{"formula": "AlTa3C2 MAX phase", "case": "+1.5% [0001] uniaxial strain", "xc": "HSE", "remark": "without LO-TO splitting", "top optical phonon [cm-1]": 714}
{"formula": "tetragonal Sr4AsBiO", "sg": "I4mm", "xc": "r²SCAN", "mean electron mass [m_e]": 0.26}
{"formula": "tetragonal ZnTi2Hf", "sg": "P4/mmm", "xc": "PET-MAD-S 1.6 (machine-learned potential)", "shear modulus (Hill average) [GPa]": 28.53, "Young's modulus (Hill average) [GPa]": 78.39, "elastic constant C11 [GPa]": 120.7, "elastic constant C12 [GPa]": 102.6, "elastic constant C13 [GPa]": 91.62, "elastic constant C33 [GPa]": 120.2}
{"formula": "tetragonal Ru4MoY3", "sg": "P4/mmm", "xc": "DFT-LDA", "density of states within about 0.2 eV of the Fermi level [states/eV per atom]": 0.560}
{"formula": "rhombohedral Sn2Pd3Mg2", "sg": "R3m", "xc": "GGA-PBEsol", "remark": "without LO-TO splitting", "top optical phonon [cm-1]": 268}
{"formula": "rhombohedral ordered In0.25Al0.75As0.25Sb0.75", "sg": "R3m", "xc": "r²SCAN", "volume [Å³/atom]": 29.2}
{"formula": "Co3PdGeSi3", "sg": "R3", "xc": "PET-OMat-S (machine-learned potential)", "elastic constant C44 [GPa]": 69.82, "Poisson's ratio (Hill average)": 0.325, "longitudinal speed of sound in a polycrystal [km/s]": 6.059, "transverse speed of sound in a polycrystal [km/s]": 3.083, "elastic Debye temperature [K]": 447.9}
{"formula": "LiAgIn2S4", "sg": "I-4", "xc": "AM05", "mean electron mass [m_e]": 0.20}